When the (10-10) surface plane of hexagonal intermetallic Cu3Sn (space group P6_3/mmc) (9.5 Å thick) is calculated with PBEsol (remark: doubtful), the DOS within ~0.2 eV of EF is 0.363 states/eV per atom.
We ran r2SCAN on the neutral Li interstitial in monoclinic Na2PdO3 (sodium palladium oxide) (space group C2/m) (cell size N_atoms = 36) and found that its largest host-atom relaxation distance is 0.387 angstrom.
We ran PBEsol on the (001) surface plane of rutile HfO2 (space group P4_2/mnm) (9.6 Å thick) and found that its E_vac − E_VBM is 6.0 eV.
We ran HSE06 on the (100) surface plane of tetragonal Cs2MoOBr5 (space group I4mm) (15.0 Å thick) and found that its electron affinity (EA) is 4.3 eV.
We ran r2SCAN on the (010) surface of MgLa2Co2 (space group Immm) (11.4 Å film) and found that its DOS within ~0.2 eV of EF is 0.802 states/eV per atom.
When Hf on the Sr site (8-fold site) in beta-Sr2SiO4 (space group P2_1/c) (sublattice concentration 1/8) is calculated with SCAN+rVV10, the calculated maximum gap around the Fermi energy is 4.198 eV and the calculated energy separation between the highest filled and lowest empty states is 0.494 eV.
We ran r2SCAN on a (110) film of K2NiO2 (about 11 Å thick, with Mn for the outermost Ni) and found that its E_vac − E_VBM is 3.2 eV.
We ran PBEsol on rhombohedral ordered Hf0.5Ti0.5N (space group R-3m) and found that its cell volume per atom is 10 Å^3/atom.
We ran HSE06 on the (110) surface of SrAu2Ge2 (space group P4/nmm) (6.7 Å film) and found that its calculated electronic band gap is 0.0 eV.
When a (001) film of FeCo6Ni2 (about 10 Å thick (on the ordered crystal's own axes)) is calculated with PBEsol, the a-axis lattice constant is 2.450 angstrom, the unit-cell edge length b is 7.353 angstrom, the mean NN distance is 2.417 angstrom and the out-of-plane distance between the outermost atoms is 8.648 angstrom.
When Ni on the W site in tetragonal W2B (tungsten boride) (space group I4/mcm) (sublattice concentration 1/16) is calculated with HSE06, the DOS within ~0.4 eV of EF is 0.350 states/eV per atom.
We ran PBEsol on D03 WTa3 (space group Fm-3m) (remark: doubtful) and found that its reflectance (589 nm) is 46.27 %.